[r²SCAN+D4] Ta₄AlSe₉ (space group P3m1, #156): ΔEf = -0.76 eV atom⁻¹
[r2SCAN] Os₅Gd₂NaSi₅ (space group P4/nmm, #129) (remark: the magnetic order is undecided): magnetic moment per atom = 0.29 μ_B/atom
[r²SCAN+rVV10] Ni₂CaSrB₂N₂ (space group P2₁/m, #11): ΔEf = -0.93 eV atom⁻¹
[band alignment (HSE06, as a correction to r²SCAN+rVV10)] Sn₅MgCa₄F₃₀ (space group P1̄, #2), (2̄11) facet, against: CdTe: HSE06 CBO vs. CdTe at the lowest-energy facet = 0.39 eV, VBO for holes coming from CdTe (HSE06, most stable face) = 5.71 eV, lower of the HSE06 electron and hole injection barriers from CdTe = 0.39 eV
[r²SCAN+rVV10] Bi₂CaO₆ (space group P3̄1m, #162): mass per unit volume = 7.05 g/cm³, formation energy ΔEcp relative to the most competing phases = 35 meV/atom, cohesive energy = 4.25 eV atom⁻¹
[r2SCAN] PbLa₆O₂₀P₄ (space group P1̄, #2): bulk modulus = 87 GPa
[r²SCAN+rVV10] In₆Mg₂₅PbAg₈Te₄₀ (space group P4̄, #81), (111) facet (remark: may be polar): specific surface energy = 0.50 J/m2
[r2SCAN] ZrVIr (space group Amm2), (101) surface: specific surface energy = 2.63 J/m2
[r2SCAN] InIrCa₄ (space group P1̄, #2): average volume per atom = 29.7 Å3/atom
[r²SCANh] Co₅Ni₁₀O₁₆ (space group R3̄m, #166): average volume per atom = 9.2 Å3/atom
[r²SCAN+rVV10] CaCu2S2 (space group P-3m1): magnetic moment per atom = 0.00 μ_B/atom
[r2SCAN] Ba₃B₁₂Se₂ (space group I4/mmm, #139): ΔEf = -0.75 eV atom⁻¹
[r²SCAN+U] Nb₃IrCr₂O₁₂ (space group I4₁md, #109), (100) facet, on: cation: Ead of NH₃ on a metal(loid) cation = -2.62 eV
[r2SCAN] LaNb3O6 (space group P63/mcm): ΔEf = -2.99 eV atom⁻¹
[the study of doping limits (r²SCAN, against HSE06's band edges)] RbTaO3 (space group R3m): p-type pinning level E_pin − E_VBM = 1.00 eV, n-type doping limit below the CBM = -0.69 eV
[HSE06] TiPb₃O₆ (space group R3, #146): calculated smallest direct band-gap energy Eg,dir = 2.91 eV, calculated SOC-corrected band gap = 2.86 eV, mass per unit volume = 6.66 g/cm³, formation energy ΔEcp relative to the most competing phases = 62 meV/atom